Calculated properties

Compound & Space group & Case & Functional & Remark & Result \\
\hline
the third transition state in the aqueous cleavage of the Si-F bond of Si(SiH3)3-F (a cluster model of silicon after a halogen's etch) by water & - & 4 further explicit waters, in pure water, associative path; at this point: Si-F breaks and 3 H transfers & ωB97M-V/SMD//B3LYP-D4 & - & WBI of the Si–F bond to the leaving group 0.24; IAO atomic charge at the Si centre 0.55 e; q$_{IAO}$(leaving F) -0.68 e \\
Si migration along the Σ9 (221)[1-10] symmetrical tilt grain boundary in fcc Rh & - & - & RPBE & the same calculation in r2SCAN missed its lab check & segregation energy referenced to the solute's lowest-energy site in bulk Rh (negative values favor segregation) -0.54 eV \\
SeZn & F-43m, #216 & V_Zn at the Se core of the 30° Shockley partial dislocation, Burgers vector 1/6⟨112⟩, line along ⟨110⟩, glide plane (111), lowest core structure found, one defect per 16.0 Å of line & r²SCAN & this method missed its lab check in Si; the core shifts or is rebuilt, so it depends on the defects' spacing & binding energy to the dislocation (positive = attractive) at a Fermi level 0.59 eV above the VBM 1.18 eV; binding energy to the dislocation (positive = attractive) at a Fermi level 1.77 eV above the VBM -0.36 eV \\
AsGa & - & $\mathrm{V_{As}}$–$\mathrm{B_{Ga}}$ pair, net spin 1 μB at charge 0 and 0 μB at charge -1, in a metastable form at charge 0 & DD-r2SCAN & the same atoms are lower as another defect; a lower electronic state was found; the pair isn't bound at some charges; one vibration describes it poorly; such values missed their lab check & electron–phonon coupling strength (Huang–Rhys factor) in charge state 0, from the geometry of charge state -1 44; ħΩ (charge 0, 0/-1 configuration coordinate) 9 meV; electron–phonon coupling strength (Huang–Rhys factor) in charge state -1, from the geometry of charge state 0 36; ħΩ (charge -1, 0/-1 configuration coordinate) 14 meV; luminescence band width at 0 K for capture of a hole by the defect with charge -1 0.12 eV \\
amorphous Ga-Zn mixed oxide with a molar Ga-to-Zn ratio of 5:1 & - & O atom (bonded to 1 Ga and 2 Zn; 3.92 Å from the defect) at an O vacancy (charge +2; the missing O was bonded to 2 Ga and 1 Zn; nearest metals Ga at 2.0 Å, Ga at 2.1 Å, Zn at 2.5 Å, Ga at 3.6 Å and Zn at 3.7 Å) & HSE06 on r2SCAN geometries & such values missed their lab check; a learned potential made the glass & ¹⁷O QCC (C_Q) 4.82 MHz \\
c-BP & - & $\mathrm{Pd_{B}}$ & DD-RSH-CAM & - & zero-phonon line (ZPL) for electron capture at q = +1 1.18 eV; Franck–Condon shift for electron capture at charge +1 0.13 eV; average phonon energy for electron capture in charge state +1 55 meV; lower limit on the Huang–Rhys factor for electron capture by a center of charge +1 2.4; classical barrier for nonradiative electron capture in the +1 charge state 2.02 eV; PL peak position for radiative electron capture by the +1 charge state 1.04 eV \\
one Sr adatom on defective free-standing monolayer 1T-PtSe$_2$ (one Pt vacancy) & - & where it lands from below & r2SCAN+rVV10 & the atom pulls one of the sheet's from its place & Bader charge of Sr 1.51 e; Hirshfeld spin population of Sr, N↑ − N↓ 0.09 Bohr magnetons; N↑ − N↓ 2 Bohr magnetons; minimum Sr–Pt distance 2.95 Å; minimum Sr–Se distance 3.09 Å \\
sapphire (Al$_2$O$_3$) & - & $\mathrm{V_{Al}}$–$\mathrm{Hf_{Al}}$ pair, charge -1, spin 1/2, about C1 symmetry, nucleus: Al with 6 O at 1.83 to 1.96 Å, 1.87 Å from the atom with the most spin & HSE & - & ²⁷Al C$_Q$ -1.93 MHz; asymmetry parameter of the electric-field-gradient (EFG) tensor 0.24; ∫(ρ↑ − ρ↓) dV over the atom's Voronoi cell -0.007 electrons; N$_s$↑ − N$_s$↓ in the atom's PAW sphere -0.003 electrons; local p-channel spin population (PAW-sphere projection) -0.005 electrons; integrated d spin density inside the atomic PAW sphere -0.001 electrons \\
monoclinic HfO2 & P21/c & N on O's site, threefold O site, charge +4, 1 unpaired electron, N relaxed off the site, like an interstitial beside a vacancy & r²SCAN & - & N off-centering distance d$_{off}$ 1.05 Å \\
MFM capacitor at 0 V (ferroelectric: Pca21 Hf$_{0.5}$Zr$_{0.5}$O$_2$ (111), both electrodes: Rh (111)) & - & 6 cation planes thick, ordered alloy, fcc Rh strained to fit the film, abrupt single-domain model, polarization counted from cubic fluorite, with 1/2 H added for each outermost cation at its top interface, polarized toward the top interface, at the interface that the polarization points away from & r2SCAN+rVV10 & not checked against measurements & number of contacts per unit area between film Hf and electrode Rh atoms 15.5 per nm²; minimum distance between Hf in the film and Rh in the electrode 2.95 Å; average Hf(film)–Rh(electrode) contact distance 3.39 Å \\
monoclinic O$_2$Zr & - & $\mathrm{Tc_{Zr}}$, net spin 2 μB at charge -3 and 1 μB at charge -4, in a metastable form at charge -3 & HISS & one charge is never the lowest (negative U); the carrier changes its orbital on the way; one vibration describes it poorly; from an extrapolated curve; such barriers missed their lab check, and real ones can be far lower & ΔE$_b$ for electron capture, q = -3 (classical, from potential energy curves along the configuration coordinate) 0.35 eV \\
silicon (100) surface in the 2×1 reconstruction with one fluorine atom at each end of every dimer & - & etch step (*Si)2(*SiF)SiF + F(g) → (*Si)2SiF2 + *SiF• (F• breaking the Si-Si dimer bond; biaxially strained by -2%), 1.14 nm² cell & HSE06-D3(BJ)//r2SCAN+rVV10 & its k-points omit Γ, so the gap may be too wide & calculated initial thin-slab band gap including surface states 1.87 eV; HOMO level of the slab before the etch step (E$_{vac}$ = 0) -6.96 eV; vacuum-referenced lowest unoccupied eigenvalue of the slab prior to the step -5.09 eV; calculated band gap of the thin slab with adsorbed products, including surface states 1.53 eV \\
an interstitial O2 molecule in amorphous Ga-Zn oxide (Ga:Zn = 1:1) & - & charge -1, as a superoxide ion, with O bonded to Ga at 2.08 Å, and O bonded to Zn at 2.03 Å & r²SCAN & a learned potential made the glass & O–O bond distance 1.326 Å; ω$_{max}$ of the defect (harmonic, host fixed) 1174 cm-1; mean q$_{Bader}$ of that O -0.41 e \\
β-Ga$_2$O$_3$ & C2/m, #12 & $\mathrm{V_{O}}$–$\mathrm{Be_{Ga}}$ pair, charge 0, spin 1/2, on the Ga site with 4 O at a mean 1.84 Å and the O site with 3 Ga at a mean 1.91 Å, about Cs symmetry, nucleus: Ga with 4 O at 1.83 to 1.86 Å, 3.31 Å from the atom with the most spin, mean of 2 alike & HSE & this charge is never the stable one; the isotropic part lacks core polarization & A$_{iso}$(⁶⁹Ga) 76.6 MHz; axial hyperfine coupling constant b of ⁶⁹Ga (with A∥ = a + 2b) 1.72 MHz \\
molybdenum diffusion along the Σ5 (210)[001] symmetric tilt grain boundary in fcc iridium & - & - & GGA-PBEsol & the same calculation in r2SCAN missed its lab check & energy barrier for migration along [001] of the pair formed by Mo on an Ir site and an Ir vacancy 1.74 eV; energy barrier for migration along [1-20] of the pair formed by Mo on an Ir site and an Ir vacancy 2.07 eV; E$_m$(Mo_i) along [001], interstitial or interstitialcy 1.51 eV; E$_m$(Mo_i) along [1-20], interstitial or interstitialcy 1.92 eV \\
AlN & - & $\mathrm{Y_{Al}}$–$\mathrm{O_{N}}$ pair, charge 0, spin 1/2, about C1 symmetry, nucleus: N with 4 Al at 1.86 to 1.91 Å, 1.91 Å from the atom with the most spin & HSE & this charge is never the stable one & smallest-magnitude principal value of the ¹⁴N hyperfine tensor 40.1 MHz; ¹⁴N principal hyperfine coupling constant (middle by magnitude) 40.4 MHz; largest-magnitude principal value of the ¹⁴N hyperfine tensor 48.0 MHz; part of the ¹⁴N hyperfine constant a$_{iso}$ due to core-electron spin polarization -1.70 MHz \\